Simulation summary

r2SCAN+D4 gives a V(O)⁰ center (site 3 of 4) in monoclinic Al2Si2O7 (P21/c, No. 14) (44-atom cell, from the pure elements) (remark: doubtful: it includes the strain energy of another functional's geometry) a ΔEf of 5.72 eV.
GAM gives a V(N)⁰ center (site 4 of 4) in rhombohedral Sn3Ge2SiN8 (R3m, No. 160) (56-atom cell, from the pure elements) (remark: doubtful: it includes the strain energy of another functional's geometry) a ΔEf of 0.80 eV.